Simulation summary

[r2SCAN+rVV10] Cu₂Pd₃Te₄ [P3̄m1, trigonal]: ΔH_f = -0.3 eV/atom
[r2SCAN+DMFT at 600 K with a fixed double counting] PrMn₂GeSi [I4mm, tetragonal], double counting: fixed, kelvin: 600 (remark: 4f levels left out): minimum of the magnetic-ion character at the VBM and at the CBM (DMFT, 0 if gapless or if the gap is set by a wide band) = 0.00 %
[r2SCAN+U] CoGaNbO6 [P2/c]: total magnetic moment per atom = 0.0 μB per atom
[r2SCAN meta-GGA] SrCu₂Sn₂Bi₄ [P2₁/m, monoclinic]: ΔH_f = -0.2 eV/atom